DFT results

[r²SCAN+U+rVV10] inverse spinel MgFe2O4 (110) surface (space group Imma, #74): surface energy = 1.7 J/m2
[r2SCAN meta-GGA] Zr2Fe3Ge (space group P63/mmc), (10-10) surface: surface energy = 2.2 J/m2